At the DFT-r2SCAN level, KNiIrCl6 (P312) shows a largest atomic spin magnetic moment of 1.583 Bohr magnetons. At the vdW-DF2 level, CoC6N6H8O2 (C2/m) shows a largest atomic spin magnetic moment of 2.593 Bohr magnetons.